DFT results

CH3CH2OH* → CH2CH2OH* + H* on Cp-precovered Rh(111) (1.9 Cp/nm²), 1.57 nm² cell | rev-vdW-DF2 (remark: this method missed its lab check on clean surfaces' barriers) | activation barrier from the adsorbed reactant 0.72 eV | reverse activation barrier from the separately adsorbed products 0.72 eV
initially bare 4H-SiC(11-20), after adsorbing 14.9 HCl per nm², 1.07 nm² cell | r2SCAN+rVV10 (remark: a rebuilt layer, which a real surface needn't reach) | mean Bader charge before the modification (surface Si bonded to 1 Cl of the added atoms) 2.79 e | mean Bader charge after the modification (surface Si bonded to 1 Cl of the added atoms) 2.93 e | mean length of the intact back bonds to C before the modification (surface Si bonded to 1 Cl of the added atoms) 1.827 Å | mean length of the intact back bonds to C after the modification (surface Si bonded to 1 Cl of the added atoms) 1.863 Å
SiClOCH3* → SiOCH3* + Cl* on Si-terminated HfSi(210) (b < c < a) | rev-vdW-DF2 (remark: this method missed its lab check) | activation barrier from the adsorbed reactant 0.06 eV
amorphous InZnO_x (In/Zn = 2/1), In atom (bonded to 5 O; to 6 O without the defect; 2.44 Å from the defect) at an O vacancy with one H 2.7 Å away (charge -1; as H on metal; the missing O was bonded to 3 In and 1 Zn; the metals nearest to the vacant site are In at 1.5 Å, In at 2.1 Å, Zn at 2.2 Å, In at 2.4 Å and In at 3.7 Å) | HSE06 on r2SCAN geometries (remark: such values missed their lab check, which had only other elements; a learned potential made the glass; it may ionize in a larger cell; metals trap two of the electrons, and in HSE06 such forms are almost never as stable as charge +1) | quadrupole coupling C_Q of ¹¹⁵In 233 MHz